Computed values

Formula & Symmetry & Functional & ΔE$_f$ [eV per atom] \\
\hline
BiRhTe & P213 & HSE06 & -0.57 \\
AlPdSc$_2$ & Fm-3m & r2SCAN & -0.65 \\